Calculated properties

At the GW (G0W0@r2SCAN) level, HP3-silicon disulfide shows a calculated energy band gap of 4.85 eV.
At the r2SCAN+rVV10 level, C(110) [Fd-3m] deposited on Sc2O3(110) [Ia-3] shows a shortest film–substrate distance of 1.44 Å.
According to r2SCAN+rVV10, Ag2F(10-10) [P-3m1] deposited on CuAlO2(01-12) [R-3m] has a shortest film–substrate distance of 1.80 Å and an interface dipole potential step ΔV of 0.0501 eV.
At the r2SCAN level, CdZnOS (space group Pca21) shows a net magnetization of 0.00 μB/atom.
According to r2SCAN+rVV10, Ni3S2(01-12) [R32] deposited on CdO(100) [Fm-3m] has a shortest film–substrate distance of 1.88 Å and an interface dipole potential step ΔV of 0.847 eV.
According to r2SCAN, Ta5WC3 (space group P3m1) has an atomic volume of 13.6 Å3/atom.
According to r2SCAN with HSE06 band edges, the FeTi/a-Al2O3 interface (remark: a learned potential made the glass; doubtful) has a hole injection barrier of 4.83 eV.
At the r2SCAN+rVV10 with HSE06 band edges level, Ti2AlC(0001) [P63/mmc] on Zr2N2S(0001) [P63/mmc] (remark: this method failed a lab check: a barrier's change between two metals on one substrate) shows an electron injection barrier of -0.209 eV and a hole injection barrier of 1.64 eV.
At the r2SCAN+rVV10 with HSE06 band edges level, R-3m Ti8C5(0001) on P63mc GaN(0001)A, fit 2 (remark: this method failed a lab check: a barrier's change between two metals on one substrate) shows an electron injection barrier of 1.55 eV and a hole injection barrier of 1.65 eV.
According to HSE06 with spin–orbit coupling, the In0.5625Al0.3125Ga0.125As/InAlP (75% In) heterojunction, (001) orientation, at the in-plane lattice constant of InP has a conduction band offset ΔEc (positive if lower in In0.5625Al0.3125Ga0.125As) of 0.351 eV, a valence band offset ΔEv (positive if lower in In0.75Al0.25P) of 0.339 eV, a calculated band gap of In0.5625Al0.3125Ga0.125As of 1.07 eV and a calculated band gap of In0.75Al0.25P of 1.76 eV.
According to r2SCAN+rVV10, ScF3(110) [Pm-3m] deposited on CaSnF6(01-12) [R-3] has a W_sep of 0.912 J m⁻², a shortest film–substrate distance of 2.10 Å and an interface dipole potential step ΔV of 1.63 eV.
At the r2SCAN level, TaRu4Al3 (space group P4/mmm) shows an E_f of -0.79 eV/atom.
According to HSE06 with spin–orbit coupling, the GaAsSb (56.25% Sb)/InAlAs (25% In) heterojunction, (001) orientation, at the in-plane lattice constant of In0.3125Ga0.6875As has a conduction band offset ΔEc (positive if lower in GaAs0.4375Sb0.5625) of 0.178 eV, a valence band offset ΔEv (positive if lower in In0.25Al0.75As) of 0.975 eV, a calculated band gap of GaAs0.4375Sb0.5625 of 0.752 eV and a calculated band gap of In0.25Al0.75As of 1.91 eV.
At the r2SCAN+rVV10 with HSE06 band edges level, Ta2N(0001) [P-31m] on LaBr3(10-10) [P63/m] (remark: this method failed a lab check: a barrier's change between two metals on one substrate) shows an electron injection barrier of 1.53 eV and a hole injection barrier of 2.87 eV.
At the r2SCAN+rVV10 with HSE06 band edges level, P-3m1 HfS2(0001) on Imma Zn2SnO4(101) [spinel (111)] shows a valence band offset ΔEv (positive if lower in Zn2SnO4) of -0.302 eV and a conduction band offset ΔEc (positive if lower in Zn2SnO4) of -1.27 eV.
According to r2SCAN+rVV10 with HSE06 band edges, P42/mnm MgF2(110) on P42/mnm NiF2(110) has a valence band offset ΔEv (positive if lower in NiF2) of -2.07 eV and a conduction band offset ΔEc (positive if lower in NiF2) of 1.57 eV.
At the r2SCAN level, Lu on BAs(001) shows an areal energy density of the interface of -1.83 J m⁻².
According to r2SCAN+rVV10, SrSnO3(010) [Pnma] deposited on CsPbBr3(100) [Pm-3m] has a W_sep of 1.30 J m⁻², a shortest film–substrate distance of 2.45 Å and an interface dipole potential step ΔV of -0.890 eV.
According to r2SCAN+rVV10, monolayer antimonene on Ca2N (remark: the sheet didn't stay whole) has an unrelaxed work of separation W_sep of 1.75 J m⁻², an interfacial separation d_int of 2.83 Å, a WF of the contact of 3.57 eV and a vacuum level with the sheet relative to that without it of 0.153 eV.
At the r2SCAN+rVV10 with HSE06 band edges level, MgO(100) [Fm-3m]/ScPO4(110) [I41/amd] shows a valence band offset ΔEv (positive if lower in ScPO4) of 1.73 eV and a conduction band offset ΔEc (positive if lower in ScPO4) of 1.72 eV.
At the r2SCAN+rVV10 with HSE06 band edges level, LaZn5(10-10) [P6/mmm] on CdCl2(0001) [R-3m], coincidence cell 2 (remark: this method failed a lab check: a barrier's change between two metals on one substrate) shows an electron injection barrier of 0.396 eV and a hole injection barrier of 4.47 eV.
According to r2SCAN+rVV10 with HSE06 band edges, Zr2InN(0001) [P63/mmc] on BN(110) [F-43m] (remark: this method failed a lab check: a barrier's change between two metals on one substrate) has an electron injection barrier of 2.98 eV and a hole injection barrier of 2.81 eV.
According to r2SCAN, the NbW9 (11-20) surface (space group R-3m) has a work function of 4.76 eV.
At the r2SCAN+rVV10 with HSE06 band edges level, Al(100) [Fm-3m] on Mg3Sb2(0001) [P-3m1], coincidence cell 2 (remark: this method failed a lab check: a barrier's change between two metals on one substrate) shows an electron injection barrier of 0.436 eV and a hole injection barrier of 0.0820 eV.
At the r2SCAN level, ditantalum nitride (space group P-3m1) (nonmagnetic calculation) shows an atomic volume of 13.3 Å3/atom.
At the r2SCAN+rVV10 with HSE06 band edges level, RbAlF4(001) [P4/mbm]/TlAlF4(001) [P4/mmm] shows a valence band offset ΔEv (positive if lower in TlAlF4) of -2.23 eV and a conduction band offset ΔEc (positive if lower in TlAlF4) of 2.17 eV.
At the r2SCAN level, Ti9Re7Ni2 (space group Cmmm) shows a calculated energy band gap of 0.00 eV.
According to r2SCAN+rVV10 with HSE06 band edges, BaO(100) [Fm-3m]/BaSi2O5(100) [Pnma] has a valence band offset ΔEv (positive if lower in BaSi2O5) of 2.29 eV and a conduction band offset ΔEc (positive if lower in BaSi2O5) of -1.16 eV.
According to r2SCAN+rVV10, CaTiO3(010) [Pnma] deposited on CuBSe2(101) [I-42d] has a W_sep of 0.724 J m⁻², a shortest film–substrate distance of 1.92 Å and an interface dipole potential step ΔV of -2.08 eV.
According to r2SCAN+rVV10, I41/a BaMoO4(001) on Fd-3m C(100) has a shortest film–substrate distance of 1.40 Å.
According to r2SCAN+rVV10 with HSE06 band edges, HfB2(11-20) [P6/mmm] on Ba2ZnBi2(110) [Ibam] (remark: this method failed a lab check: a barrier's change between two metals on one substrate) has an electron injection barrier of 0.0403 eV and a hole injection barrier of -0.00839 eV.
According to r2SCAN+rVV10, P-4m2 AlInAs2(100) [zincblende (110)] on R-3m Ba3V2O8(0001) has a W_sep of 0.239 J m⁻², a shortest film–substrate distance of 3.45 Å and an interface dipole potential step ΔV of 0.508 eV.